First-principles data

According to r²SCAN+rVV10, the clean NiAl(110) surface with an adsorbed Mn_2 cluster (lowest total energy among the structures sampled, no cluster-surface reaction) (remark: this method missed its lab check) has an energy per atom to break the cluster up completely into isolated adatoms on the surface of 0.02 eV, a ΔE for detaching one adatom to infinite separation on the surface of 0.03 eV and an Eb = (E_slab + n E_atom − E_cluster/slab)/n of 2.93 eV.
According to PBEsol, a 4-atom Al cluster on bare rutile TiO2(110) (lowest form found, unreacted with the surface) (remark: the same calculation in r2SCAN+rVV10 missed its lab check; an atom lies within the surface; the lowest form lies wholly beneath the top layer; the intact adatom is only metastable; the program warned about an electronic state; depends on the slab's thickness) has an energy per atom to break the cluster up completely into isolated adatoms on the surface of -0.56 eV and a ΔE for detaching one adatom to infinite separation on the surface of -0.93 eV.
According to rev-vdW-DF2, a 5-atom Pd nanocluster on β-Si₃N₄(10-10) whose surface holds 4.5 NH₂ and 4.5 NH per nm² (lowest total energy among the structures sampled, no cluster-surface reaction) (remark: the same calculation in r2SCAN+rVV10 missed its lab check; may include a change of the surface itself) has an energy per atom to break the cluster up completely into isolated adatoms on the surface of 0.84 eV and a ΔE for detaching one adatom to infinite separation on the surface of 1.33 eV.
According to HSE06+D3(BJ)//r²SCAN+rVV10, a 2-atom Bi cluster on monolayer MoTe2 (lowest form found, unreacted with the surface) (remark: the same calculation in r2SCAN+rVV10 missed its lab check) has an energy per atom to break the cluster up completely into isolated adatoms on the surface of 0.96 eV, a ΔE for detaching one adatom to infinite separation on the surface of 1.93 eV and an Eb = (E_slab + n E_atom − E_cluster/slab)/n of 1.64 eV.
According to HSE06+D3(BJ)//r²SCAN+rVV10, an Nb cluster (n = 2) deposited on α-cristobalite SiO₂(101) with 4.9 Q³ (single) silanols per nm² (lowest total energy among the structures sampled, no cluster-surface reaction) (remark: the same calculation in r2SCAN+rVV10 missed its lab check; rests on an intact structure that is metastable against reacting with the surface) has an energy per atom to break the cluster up completely into isolated adatoms on the surface of 1.49 eV, a ΔE for detaching one adatom to infinite separation on the surface of 2.98 eV and an Eb = (E_slab + n E_atom − E_cluster/slab)/n of 2.55 eV.
According to PBEsol, a 1T-HfS₂-monolayer-supported Nb2 cluster (lowest total energy among the structures sampled, no cluster-surface reaction) (remark: the same calculation in r2SCAN+rVV10 missed its lab check) has an energy per atom to break the cluster up completely into isolated adatoms on the surface of -0.07 eV, a ΔE for detaching one adatom to infinite separation on the surface of -0.13 eV and an energy per atom relative to the bulk metal of 1.98 eV.
According to PBEsol, a 1T-PtSe₂-monolayer-supported Sb2 cluster (lowest total energy among the structures sampled, no cluster-surface reaction) (remark: the same calculation in r2SCAN+rVV10 missed its lab check; the intact adatom is only metastable) has an energy per atom to break the cluster up completely into isolated adatoms on the surface of 1.14 eV and a ΔE for detaching one adatom to infinite separation on the surface of 2.28 eV.
According to r²SCAN+rVV10, the Al_5 cluster on the bare CoSi₂(111) surface, Si-Co-Si trilayer termination (lowest total energy among the structures sampled, no cluster-surface reaction) (remark: this method missed its lab check; the flat form isn't level) has an energy per atom to break the cluster up completely into isolated adatoms on the surface of -0.67 eV, a ΔE for detaching one adatom to infinite separation on the surface of -1.45 eV, an energy per atom relative to the bulk metal of -0.36 eV, an Eb = (E_slab + n E_atom − E_cluster/slab)/n of 4.10 eV and a binding energy relative to separate adsorbed clusters of 3 and 2 atoms (positive if bound) of -0.01 eV.